Calculated properties

crystal  symmetry  case  theory  remark  result
Al4AsSb3  P-43m  C_Al, atomically ordered alloy, each species in equilibrium with its pure elemental phase  rev-vdW-DF2 with HSE06 band edges  not checked against measurements  formation energy (E_F = E_g/2) 4.36 eV; q minimizing the formation energy E_f(q) at E_F = E_g/2 above the VBM 1 e
Al3GaP4  P-43m  Li_Ga, atomically ordered alloy, each species in equilibrium with its pure elemental phase  r²SCAN with HSE06 band edges  not checked against measurements  formation energy (E_F = E_g/2) 1.65 eV; q minimizing the formation energy E_f(q) at E_F = E_g/2 above the VBM -2 e
Al2AsSb  P-4m2  I_As, atomically ordered alloy, each species in equilibrium with its pure elemental phase  r²SCAN+rVV10 with HSE06 band edges  not converged with the cell's size; not checked against measurements  formation energy (E_F = E_g/2) 1.63 eV; q minimizing the formation energy E_f(q) at E_F = E_g/2 above the VBM 2 e
Ge4SeS3  P-1  interstitial Al, an ordered alloy, with the pure elements as reservoirs  r²SCAN+rVV10 with HSE06 band edges  a lower state may be missing; not checked against measurements  formation energy (E_F = E_g/2) 0.57 eV; q minimizing the formation energy E_f(q) at E_F = E_g/2 above the VBM 1 e
rock-salt lead(II) selenide  Fm-3m  Pd_i, μ_i = μ_i(pure element) for every species  DFT-HSE06  a lower state may be missing; a hybrid suits this metal reservoir poorly; not checked against measurements  formation energy (E_F = E_g/2) 0.47 eV; q minimizing the formation energy E_f(q) at E_F = E_g/2 above the VBM 0.00 e; defect formation energy of the 0 charge state for E_F at the valence band edge 0.47 eV
MgZn3Se4  P-43m  interstitial Ni, an ordered alloy, with the pure elements as reservoirs  rev-vdW-DF2 with HSE06 band edges  a lower state may be missing; not checked against measurements  formation energy (E_F = E_g/2) 1.79 eV; q minimizing the formation energy E_f(q) at E_F = E_g/2 above the VBM 0.00 e
S3SeZn4  P-43m  Rh_Zn, chemically ordered alloy, growth conditions giving the lowest formation energy, Δμ(Rh) = -0.14 eV, Δμ(Zn) = -0.94 eV with respect to elemental Rh and Zn  r²SCAN with HSE06 band edges  not checked against measurements  formation energy (E_F = E_g/2) 1.72 eV
Al7InN8  Cm  K_i, atomically ordered alloy, each species in equilibrium with its pure elemental phase  rev-vdW-DF2 with HSE06 band edges  a lower state may be missing; not checked against measurements  formation energy (E_F = E_g/2) 7.37 eV; q minimizing the formation energy E_f(q) at E_F = E_g/2 above the VBM 1 e
rhombohedral Bi2Se3  R-3m  interstitial B, with the pure elements as reservoirs  DFT-HSE06  a lower state may be missing; not checked against measurements  formation energy (E_F = E_g/2) 0.67 eV; q minimizing the formation energy E_f(q) at E_F = E_g/2 above the VBM 3 e; defect formation energy of the +3 charge state for E_F at the valence band edge -0.58 eV; defect formation energy of the +1 charge state for E_F at the valence band edge 1.02 eV
wurtzite cadmium selenide  P63mc  Ni_Cd, μ_i = μ_i(pure element) for every species  DFT-HSE06  a hybrid suits this metal reservoir poorly; not checked against measurements  formation energy (E_F = E_g/2) 0.63 eV; q minimizing the formation energy E_f(q) at E_F = E_g/2 above the VBM 0.00 e; defect formation energy of the 0 charge state for E_F at the valence band edge 0.63 eV
galena (PbS)  Fm-3m  interstitial Li, with the pure elements as reservoirs  DFT-HSE06  a lower state may be missing; not checked against measurements  formation energy (E_F = E_g/2) -0.80 eV; q minimizing the formation energy E_f(q) at E_F = E_g/2 above the VBM 1 e; defect formation energy of the +1 charge state for E_F at the valence band edge -1.20 eV
AlGa3P4  P-43m  O_i, atomically ordered alloy, each species in equilibrium with its pure elemental phase  r²SCAN with HSE06 band edges  a lower state may be missing; not checked against measurements  formation energy (E_F = E_g/2) -1.81 eV; q minimizing the formation energy E_f(q) at E_F = E_g/2 above the VBM 0.00 e